Calculations on V_O in monoclinic hafnium(IV) oxide (threefold O site, neutral, 1e20 defects/cm³) with r2SCAN + T-matrix and Boltzmann transport (remark: this method missed its lab check; the host's anharmonic force constants fit less well than usual; a lower structure may have been missed; this charge state may not be the stable one) yield a mode-averaged phonon-defect scattering rate at ν = 1.5 THz of 1.9 ns⁻¹, a mode-averaged phonon-defect scattering rate at ν = 2 THz of 8.9 ns⁻¹, a mode-averaged phonon-defect scattering rate at ν = 3 THz of 37 ns⁻¹, a mode-averaged phonon-defect scattering rate at ν = 4 THz of 31 ns⁻¹, a mode-averaged phonon-defect scattering rate at ν = 6 THz of 41 ns⁻¹ and a mode-averaged phonon-defect scattering rate at ν = 8 THz of 61 ns⁻¹.
With r²SCAN, we obtain for a Ga atom (bonded to 5 O; 3.59 Å from the defect) at an O vacancy holding one H (charge +1; as H on metal; the missing O was bonded to 1 Ga and 3 Zn; nearest metals Ga at 1.7 Å, Zn at 2.0 Å, Zn at 2.3 Å, Zn at 2.6 Å and Ga at 3.8 Å) in low-density non-crystalline InGaZnO4 (mass density 4.75 g/cm³) (remark: not checked against measurements; a learned potential made the glass; without the cell's charged background, about 0.2 eV higher per unit of positive charge; with the core hole its sign may differ) a Ga 1s binding energy shift without final-state effects, relative to the Ga average in the defect-free film of -0.31 eV and an initial-state Ga 1s core-level shift (CLS) from the same atom's binding energy in the pristine structure of 0.16 eV.
Calculations on Ni(EtCp)2 adsorbed on hydroxylated α-Al2O3(0001), with 15.3 bridging OH per nm² (coverage 0.73 per nm², intact) with ωB97M-V//r2SCAN+rVV10 (remark: not checked against measurements) yield an electronic adsorption energy ΔE_ads, exothermic negative of -1.10 eV.
Calculations on a Ga atom (neighbours O at 1.82, 1.84, 1.84 and 1.87 Å; nearest metal Ga at 3.06 Å; 4.54 Å from the defect) at an O vacancy (charge +1; the missing O was bonded to 3 Ga; nearest metals Ga at 1.7 Å, Ga at 2.5 Å, Ga at 2.6 Å, Ga at 3.6 Å and Ga at 3.6 Å) in amorphous Ga2O3 (a-Ga2O3) with r²SCAN (remark: a learned potential made the glass; this form is never the stable one in HSE06) yield a s-orbital spin population in the atom's PAW sphere of 0.003 electrons, an atomic p spin population (PAW sphere) of 0.002 electrons and a nd↑ − nd↓ in the atom's PAW sphere of 0.001 electrons.
Calculations on the surface reaction N2H4(ads) + Cl(ads) → NH2NH(ads) + HCl(ads) on Mo(110) bearing 5.3 preadsorbed Cl per nm² (slab area 1.12 × 10⁻¹⁴ cm² per cell) with harmonic transition-state theory on RPBE//rev-vdW-DF2 (remark: an adsorbed state may be short-lived; the layer rearranges into a higher form than its reference, and a lower one may exist) yield a log10 of the reverse rate coefficient in s⁻¹ per surface site at 300 °C, for unit coverages of the reacting species of 11.9.
With PBEsol on rescaled r2SCAN geometries, we obtain for a freestanding (0001) thin film (t = 1.07 nm) of elemental ruthenium in P63/mmc (slab of 5 atomic layers, ordered F adlayer (7.9 atoms/nm²) on the top surface, 300 K, transport along [1-100]) (remark: not checked against measurements) a ballistic Landauer conductance per unit width at μ − EF = -0.2 eV of 18.0 G₀/nm, a ballistic Landauer conductance per unit width at μ − EF = -0.1 eV of 20.3 G₀/nm, a ballistic Landauer conductance per unit width at μ − EF = +0.1 eV of 21.4 G₀/nm and a ballistic Landauer conductance per unit width at μ − EF = +0.2 eV of 21.4 G₀/nm.
Calculations on Si(OEt)4 adsorbed on a free monolayer of MoS2 (coverage 0.72 per nm², intact) with RPBE-D3//r2SCAN+rVV10 (remark: not checked against measurements) yield an electronic adsorption energy ΔE_ads, exothermic negative of -0.79 eV.
With r2SCAN+rVV10, we obtain for the reaction H(g) → H(surface) on 4H-SiC(0001), with one H on each top Si atom, after adsorbing 2.0 H per nm² (periodic surface cell, 0.98 nm² in area) (remark: this method missed its lab check on metals; a rebuilt layer, which a real surface needn't reach; on the hexagonally stacked one of this polytype's two terraces) an avg. reaction energy, zero to current coverage of -1.64 eV.
With r2SCAN ΔSCF on r2SCAN+rVV10 geometries, we obtain for an O atom (in O3; bonded to O, and to Si of the surface) of reacted O3 (turned into CH3O3 (with CH3 from the slab, on Si)) on α-cristobalite SiO2(101) surface with 2.4 OSi(CH3)3 and 2.4 OH groups per nm² (coverage 0.61 × 10¹⁴ cm⁻²) (remark: not checked against measurements; one of several forms of this termination; other products may be lower; less sure, as electrons probably drifted into a level that the hole pulls down) an O 1s binding energy minus that of O bonded to O in gaseous O3 of -4.07 eV and a final-state effect on the oxygen 1s core-level shift from oxygen bonded to another O atom in an isolated O3 molecule of -1.86 eV.
With r2SCAN-D4//ωB97X-D3(BJ), we obtain for gaseous Ta(OMe)2 (name: dimethoxotantalum) (remark: a ground state's spin is unsure) an E_elec(S = 3/2) − E_elec(S = 1/2) of 0.05 eV.
Calculations on the reaction GaCl3(g) → GaCl2* + Cl* (dissociative adsorption) at the two atoms of one dimer (bare Si and bare Si) on Si(001)-(2×1):Cl surface, apart from the reacting sites (slab model with a 2.36 nm² lateral cell) with transition-state theory on HSE06-D3(BJ)//r2SCAN+rVV10 (remark: r2SCAN+rVV10 missed its lab check on barriers; the saddle may be that of another motion) yield a decadic logarithm of the rate per available site in 1/s, from the gas phase over the barrier, at 1 Torr and 1000 °C of 4.1, a log10 of the surface reaction rate constant in s⁻¹, starting from the adsorbed state, at 400 °C of 9.4, a log10 of the surface reaction rate constant in s⁻¹, starting from the adsorbed state, at 600 °C of 10.2, a log10 of the surface reaction rate constant in s⁻¹, starting from the adsorbed state, at 800 °C of 10.7 and a log10 of the surface reaction rate constant in s⁻¹, starting from the adsorbed state, at 1000 °C of 11.1.
Calculations on NO on the clean Ti-terminated TiN(111) surface (undissociated, 1.08 molecules/nm²) with r2SCAN+rVV10 (remark: the slab's magnetism is unchecked; the slab's magnetism is probably much exaggerated) yield a sum of the net atomic Bader charges over the adsorbate of -1.65 e, a change in surface work function due to the adsorbate of 0.01 eV and an absolute value of the Hirshfeld magnetic moment on the adsorbate of 0.02 μB.
Calculations on the reaction Co(tmeda)Cl* + Al(CH3)2Cl2* → Co(tmeda)(CH3)Cl* + Al(CH3)Cl2* on Al/Co-terminated CoAl(110) (tmeda: tetramethylethylenediamine) with optB88-vdW//rev-vdW-DF2 (remark: this method puts whole depositions too far uphill; a bond is so stretched that an adsorbate may be little more than its pieces; a pose with a barely broken bond is lower) yield a reaction energy with each species adsorbed separately of 0.80 eV.
Calculations on a single gas-phase pair of neutral N and Lu atoms (lowest electronic state found, unrestricted calculation) with scalar-relativistic r2SCAN yield a ⟨S²⟩ value at R = 0.5 Å of 2.01, a ⟨S²⟩ value at R = 0.6 Å of 2.00, a ⟨S²⟩ value at R = 0.7 Å of 2.00, a ⟨S²⟩ value at R = 0.8 Å of 0.00, a ⟨S²⟩ value at R = 0.9 Å of 0.00 and a ⟨S²⟩ value at R = 1 Å of 0.38.
With r²SCAN, we obtain for an O atom (bonded to 3 Al at 1.95 to 2.02 Å and 2 Mo at 2.41 to 2.50 Å; 2.7 Å from the defect's centre; 2.2 Å into the amorphous Al2O3 from the electrode's outer plane) at an O vacancy (1.2 Å outside the electrode's outer plane) in a stack of metal-insulator-metal stack (amorphous Al2O3, Mo(110) electrodes, O excess of 6.2 atoms/nm²) (remark: one small model of the interface; the stack has a lower, rebuilt form) an oxygen net charge from Bader partitioning of the ground-state density of -1.58 e and a change in the atom's electron count on creating its core hole, for bands within about 1 eV of the Fermi level of -0.02.
With r2SCAN with HSE06 band edges, we obtain for S on C's site in B4C in Cm (on the 2a site with 6 B neighbours at a mean 1.74 Å) a ZPL energy for hole capture by the +1 charge state of 2.16 eV, a lattice relaxation energy for hole capture by the +1 charge state of 0.37 eV, a mean phonon energy of the q → q + 1 hole-capture transition with q = +1 of 75 meV, a lower-bound Huang-Rhys factor for capture of a hole by the defect with charge +1 of 5.0, a classical barrier for nonradiative hole capture in charge state +1 of 2.14 eV and a photoluminescence linewidth at 300 K for recombination of a valence-band hole with the defect in charge state +1 of 0.42 eV.
With r2SCAN+rVV10 on r2SCAN geometries, we obtain for one impact of a neutral 25 eV Ar atom on clean Cu(111) surface (incident along the normal, aimed at a point 0.1 Å from the middle of the widest gap between the top atoms, on a line that passes 1.36 Å from Cu at the top and 1.47 Å from Cu at the top, slab at 0 K, at the moment of the greatest force on the projectile) (remark: not checked against measurements; one trajectory, not a mean) a potential energy relative to the slab at rest and the projectile at infinity of 12.91 eV.
Calculations on gaseous IrOBr4 (name: tetrabromooxoiridium) with ωB97M-V without VV10//ωB97X-D3(BJ) yield a dipole moment of 0.73 D.